Calculated properties

With r2SCAN+U, we obtain for rhombohedral ordered W0.125Mo0.875O3 [R3] a compression modulus of 36 GPa. Calculations on tetragonal Be2NiCo [P4/mmm] with r2SCAN meta-GGA yield a compression modulus of 207 GPa. With r2SCAN+U+rVV10, we obtain for Ni6PtO8 [Fm-3m] a compression modulus of 183 GPa. With r2SCAN meta-GGA, we obtain for orthorhombic OsO2 (osmium dioxide) [Pbcn] a compression modulus of 279 GPa. Calculations on trigonal Ga2InLi2Si2As [P3m1] with r2SCAN+rVV10 yield a compression modulus of 63 GPa. With r2SCAN meta-GGA, we obtain for IrSiAs3 [Pc] a compression modulus of 130 GPa. With r2SCAN meta-GGA, we obtain for YTc2 [Pnnm] (no spin) a compression modulus of 156 GPa. With r2SCAN+U, we obtain for cubic Na6Fe3P4O16 [I-43d] a compression modulus of 34 GPa. With r2SCAN meta-GGA, we obtain for monoclinic In2La4O9 [P21/c] a compression modulus of 103 GPa. With r2SCAN+rVV10, we obtain for orthorhombic ordered In0.8Ga0.2N [Cmc21] a compression modulus of 153 GPa. Calculations on monoclinic In8Zn2Ag7Eu2 [C2/m] with r2SCAN meta-GGA yield a compression modulus of 68 GPa. With r2SCAN meta-GGA, we obtain for orthorhombic MoTi3C4 [Cmmm] a compression modulus of 288 GPa. Calculations on tetragonal Co2MnZrAs2 [I-42d] with r2SCAN meta-GGA yield a compression modulus of 137 GPa. Calculations on Ti3VB6 [Amm2] with r2SCAN meta-GGA yield a compression modulus of 256 GPa. With r2SCAN+rVV10, we obtain for orthorhombic ordered InAs0.2P0.8 [Cmc21] a compression modulus of 68 GPa. With r2SCAN meta-GGA, we obtain for CaIr4Sn2Sb10 [P1] a compression modulus of 104 GPa. Calculations on NaLuO2 [R-3m] with r2SCAN meta-GGA yield a compression modulus of 98 GPa. With r2SCAN+rVV10, we obtain for TiSeS [P3m1] a compression modulus of 38 GPa. Calculations on monoclinic Ni2GeTe3 [P21] with r2SCAN+rVV10 yield a compression modulus of 92 GPa. Calculations on monoclinic Cu3Pd2 [C2/m] with r2SCAN meta-GGA yield a compression modulus of 171 GPa. With r2SCAN meta-GGA, we obtain for TiSnF6 [P1] a compression modulus of 18 GPa. With r2SCAN+rVV10, we obtain for rhombohedral Al3MgNOF12 [R3m] a compression modulus of 63 GPa. With r2SCAN meta-GGA, we obtain for cubic HfPd6O8 [Fm-3m] a compression modulus of 171 GPa. Calculations on monoclinic ScSbO4 [P2/c] with r2SCAN meta-GGA yield a compression modulus of 182 GPa.